{"compound": "In-Ga-O in the amorphous phase (In:Ga at. ratio 2:1)", "system": "In atom (bonded to 5 O; to 6 O without the defect; 3.95 Å from the defect) at an O vacancy holding one H (charge +1; as H on metal; the missing O was bonded to 4 In; nearest metals In at 2.2 Å, In at 2.2 Å, In at 2.5 Å, In at 2.6 Å and Ga at 3.6 Å)", "method": "HSE06 on r2SCAN geometries", "remark": "such values missed their lab check, which had only other elements; a learned potential made the glass", "C_Q(¹¹⁵In) [MHz]": -183}
{"compound": "reaction Ru(acac)2(CO)2* + O* → Ru(CH3C(O)CHC(CH2)O)(acac)(CO)2* + OH* on Ru(0001) precovered with 7.5 O per nm²", "system": "1.59 nm² cell, acac: acetylacetonate", "method": "RPBE//rev-vdW-DF2", "activation energy relative to the separately adsorbed reactants [eV]": 1.23}
{"compound": "hydroxylated α-Al2O3(1-102), with 4.1 terminal OH and 4.1 bridging OH per nm²", "system": "C atom (bonded to O and 2 C; one of 2 alike) of intact adsorbed acetylacetone (enol), coverage 0.82 per nm²", "method": "HSE06 ΔSCF on r2SCAN+rVV10 geometries", "remark": "not checked against measurements; at best metastable, as a reacted form is lower; less sure, as electrons probably drifted into a level that the hole pulls down", "C 1s CLS relative to the C bonded to O and 2 C in gas-phase acetylacetone (Hacac), with C–O bond 1.25 Å and C–C bonds 1.43 to 1.50 Å [eV]": -0.24}
{"compound": "gaseous Fe(dmbd)(CO)3", "system": "name: tricarbonyl(2,3-dimethylbutadiene)iron", "method": "binary-encounter-Bethe (BEB) theory on G0W0 levels//ωB97X-D3(BJ)", "remark": "not checked against measurements", "total ionization cross section at an incident electron energy of 8 eV [Å²]": 0.00372, "total ionization cross section at an incident electron energy of 10 eV [Å²]": 0.586, "total ionization cross section at an incident electron energy of 12 eV [Å²]": 1.49, "total ionization cross section at an incident electron energy of 15 eV [Å²]": 3.43, "total ionization cross section at an incident electron energy of 20 eV [Å²]": 8.99, "total ionization cross section at an incident electron energy of 30 eV [Å²]": 18.0}
{"compound": "SiBr(a) → Br(a) + Si(a) on the Mo5Si3(110) surface terminated by Si", "method": "r2SCAN+rVV10//rev-vdW-DF2", "remark": "the same calculation in rev-vdW-DF2 missed its lab check", "activation barrier relative to the adsorbed reactant [eV]": 0.92}
{"compound": "amorphous-phase Ga2O3", "system": "reaction Ga-O + H2S → Ga-SH + H-O of one molecule with one Ga-O bond, local geometry of one bond selected for a low transition state: length 1.91 Å, Ga–O–Ga angles involving it 120° and 121°, 5 O nearest neighbours at the attacked Ga, 3 Ga at the leaving O", "method": "PBE0-D3(BJ) on r2SCAN+rVV10 geometries", "remark": "not checked against measurements; a learned potential made the glass; the search is unsure in glasses with a metal", "energy of the molecular precursor state relative to the gas-phase molecule plus the empty glass [eV]": -0.09}
{"compound": "interstitially incorporated H close to where an amorphous SiO2 film meets a single layer of MoS2", "system": "5.1 Å from interface 2 in a-SiO2, bonded to 1 O for q = +1 and to 1 Si for q = -1", "method": "HSE06+D3(BJ)", "remark": "one site in one model; its depth differs with its charge; this method missed its lab check", "effective correlation energy U (negative for negative-U behavior), charge state 0 [eV]": -1.10}
{"compound": "reaction Hf(N(CH3)2)3(Cp)* → Hf(N(CH3)2)3* + (Cp)* on Si-terminated HfSi(210) (axes b < c < a)", "method": "optB88-vdW//rev-vdW-DF2", "remark": "this method puts whole depositions too far uphill", "surface reaction energy ΔE, each adsorbate in its own cell [eV]": -1.50}
{"compound": "alpha-cristobalite SiO2 (101) surface, single silanol coverage 4.9 /nm²", "system": "reaction O-Mn(EtCp)* + N2H4 → O-Mn(NHNH2)* + EtCpH (co-reactant's ligand exchange; following O-H* + Mn(EtCp)2 → O-Mn(EtCp)* + EtCpH; the grafted Mn is bonded to one O and one OH of the surface), cell cross-section 1.63 nm² parallel to the surface", "method": "RPBE//r2SCAN+rVV10", "remark": "not checked against measurements", "reactant adsorption energy (negative if bound) [eV]": -0.38, "ΔE_rxn from the separated reactants to the separated products [eV]": 0.27, "ΔE_rxn from the separated reactants to the adsorbed products, prior to desorption [eV]": 0.25, "energy of desorption of the gaseous product [eV]": 0.02}
{"compound": "Ga-Zn-O in the amorphous phase (Ga:Zn at. ratio 5:1)", "system": "O atom (bonded to 3 Ga; 3.14 Å from the defect) at an O vacancy (charge +2; the missing O was bonded to 3 Ga; nearest metals Ga at 1.8 Å, Ga at 1.9 Å, Ga at 2.6 Å, Ga at 3.2 Å and Ga at 3.3 Å)", "method": "DFT (r2SCAN)", "remark": "such values missed their lab check; a learned potential made the glass; includes a lasting rearrangement of the glass", "¹⁷O quadrupole coupling C_Q (eQV_zz/h) [MHz]": 5.89, "ηQ": 0.30}
{"compound": "Mo3Si", "space_group": "Pm-3n", "system": "dissolved Nb, rich limits set by the pure elements or spontaneous vacancies, ignoring other compounds", "method": "RPBE on r2SCAN geometries", "remark": "not checked against measurements", "equilibrium Ea for interstitial diffusion from the ground-state site, Mo-rich [eV]": 8.72, "equilibrium Ea for interstitial diffusion from the ground-state site, Si-rich [eV]": 9.13}
{"compound": "cubic ZnSe", "system": "Pb_Zn, M_tot = 0 μ_B at q = +2, M_tot = 1 μ_B at q = +1", "method": "hybrid DFT (HSE06)", "remark": "such values missed their lab check", "PL band width W(0 K) for electron capture by the +2 state [eV]": 0.24}
{"compound": "solid Hf(C12H28N2Si2)2 (C12H28N2Si2 has SMILES C[Si](C)(C)[N-]C1CCCCC1[N-][Si](C)(C)C)", "system": "molecular crystal, space group P31, 3 formula units per primitive cell, hypothetical packing copied from the Zr analogue", "method": "rev-vdW-DF2", "remark": "this method missed its lab check on differences between like compounds; this functional's sublimation energies depend on the pseudopotentials", "static-lattice sublimation energy [kJ mol⁻¹]": 147.0, "Δ_subH at 298 K (approximated by static Δ_subE − 2RT) [kJ mol⁻¹]": 142.1, "static sublimation energy without molecular relaxation [kJ mol⁻¹]": 150.5, "ΔE_relax (isolated molecule, crystal geometry → optimized geometry) [kJ mol⁻¹]": -3.5}
{"compound": "one adsorbed Co atom on the bare (110) surface of InAs", "method": "r2SCAN+rVV10", "shortest distance to an As atom at the transition state of the lowest-barrier hop [Å]": 2.41, "Δz from the clean surface's topmost atom, at the saddle point of the hop with the lowest activation energy [Å]": -0.48, "Bader charge at the saddle point of the lowest-barrier hop [e]": 0.27, "size of the adatom's Hirshfeld spin moment at the activated state of the easiest hop [μB]": 1.71}
{"compound": "SiH2(NEt2)2 adsorbed on Ge(100)-(2×1), with one Cl on each dimer atom", "system": "adsorbed without dissociation, 0.39/nm²", "method": "HSE06-D3//r2SCAN+rVV10", "remark": "not checked against measurements", "adsorption energy E_ads (negative = exothermic) [eV]": -0.53}
{"compound": "monolayer α-In2Se3-type In2S2Se whose planes run S, In, Se, In, S from the bottom", "system": "in a form that is polar, but stacked as AbBaC, on its own relaxed lattice", "method": "DFT-PBEsol", "remark": "not checked against measurements", "ΔE relative to the polar phase [meV per 5-atom cell]": 4.48}